Simulation summary

Calculations on the V_Se-V_Se associate in cubic ZnSe (most stable geometry for each charge state) with HSE06 (remark: not checked against measurements) yield a hydrostatic strain-induced shift in formation energy for charge state q = 0 at ΔV/V = +1.5% of 93 meV, a change in defect formation energy at -2% biaxial strain in the (001) plane, most favorable orientation, charge state 0 of -242 meV, a change in defect formation energy at +2% biaxial strain in the (001) plane, most favorable orientation, charge state 0 of 40 meV, a change in defect formation energy at -1% strain under uniaxial stress along [110] for charge state 0, most favorable orientation of -81 meV and a change in defect formation energy at +1% strain under uniaxial stress along [110] for charge state 0, most favorable orientation of 5 meV.
With HSE06, we obtain for the V_As-Be_Ga associate in CuAu-I ordered In0.5Ga0.5As (ordered phase of the alloy, minimum-energy defect configuration at each q) (remark: not checked against measurements) a variation in defect formation energy with Fermi level at the top of the valence band, charge state +2, isotropic volume change of +1.5% of -80 meV, a strain-induced shift in formation energy under +2% in-plane biaxial strain on (001), q = +2, EF = E_VBM of -202 meV and a ΔE_form (+1% strain, uniaxial stress ∥ [100] of tetragonal cell, q = +2, EF at VBM, most stable orientation) of -34 meV.